According to PET-OMAD-S (machine-learned potential), the (110) surface plane of NbV5W4 (P4/mmm) (6.5 Å film) has a surface energy σ of 2.95 J m-2.
In experiments on SiO2 (amorphous), the mean surface energy is 0.27 J/m² (surface enthalpy). At the r²SCAN level, the (101) surface plane of stishovite (SiO2) (9.0 Å film) shows a surface energy σ of 2.17 J m-2.
At the r²SCAN level, the (11-20) surface of NbNi2Al (P63/mmc) (10.0 Å film) shows a surface energy σ of 2.45 J m-2.
At the MACE-MPA-0 (machine-learned potential) level, the (110) surface plane of SnTe3 (P4/mmm) (18.9 Å film) shows a surface energy σ of 0.15 J m-2.
According to HSE06, the (100) surface of Hf4ZrC2N3 (C2/m) (9.3 Å film) (remark: doubtful: it includes the strain energy of another functional's geometry) has a surface energy σ of 2.94 J m-2.
According to r²SCAN+D3(BJ), the (110) surface of Y2ScInN4 (Pmm2) (8.4 Å film) has a surface energy σ of 2.52 J m-2.
According to r²SCAN, the (110) surface plane of K2OsBr6 (C2/m) (11.7 Å film) has a surface energy σ of 0.08 J m-2.
At the MACE-MPA-0 (machine-learned potential) level, the (001) surface of SrPd5Bi2 (Immm) (11.5 Å film) shows a surface energy σ of 0.79 J m-2.
According to PBEsol, the (110) surface of Pd2Cu (I4/mmm) (9.6 Å film) has a surface energy σ of 1.91 J m-2.
At the r²SCAN level, the (10-10) surface of Y3PtZn3Si2 (P-62m) (17.6 Å film) shows a surface energy σ of 1.45 J m-2.
According to LAK, the (001) surface of OsGa2 (Fddd) (6.5 Å film) (remark: doubtful: it includes the strain energy of another functional's geometry) has a surface energy σ of 1.60 J m-2.
According to HSE06, the (100) surface plane of Sr2Pd2Bi3 (C2/m) (15.9 Å film) (remark: doubtful: it includes the strain energy of another functional's geometry) has a surface energy σ of 0.37 J m-2.